Simulation summary

[HISS] oxygen interstitial close to the amorphous Al2O3/amorphous InGa3Zn2O8 interface, at a depth of 3.6 Å in amorphous Al2O3 from interface 1, bonded to 1 Al + 1 O for q = +1 and to 4 Al for q = -2 (remark: one site in one model; a metastable level in HSE06; the same calculation in HSE06 missed its lab check): defect level (0/-1) above EV of a-InGa3Zn2O8 = 2.86 eV, defect level (-1/-2) above EV of a-InGa3Zn2O8 = 2.60 eV
[HSE06] interstitial O near the interface of amorphous HfO2 on amorphous InGa3Zn2O8, 0.0 Å into the amorphous HfO2 from interface 2, bonded to 2 O at charge +2, bonded to 2 Hf + 1 In + 1 Zn at charge -2 (remark: one site in one model; a metastable level; includes a wider rearrangement of the stack; the defect moves or rebonds away from this site; not converged with the cell's size; this method missed its lab check): defect level (0/-1) above EV of a-InGa3Zn2O8 = 2.02 eV, E_CBM(a-InGa3Zn2O8) − ε(0/-1) = 0.84 eV, defect level (0/-1) above EV of a-HfO2 = 1.95 eV, E_CBM(a-HfO2) − ε(0/-1) = 3.60 eV, defect level (-1/-2) above EV of a-InGa3Zn2O8 = 1.52 eV, E_CBM(a-InGa3Zn2O8) − ε(-1/-2) = 1.34 eV